Crystal  Symmetry  Method  Density of states within about 0.4 eV of the Fermi level [states/eV per atom]
ZrPdIn5  P4/mmm  optB88-vdW  0.481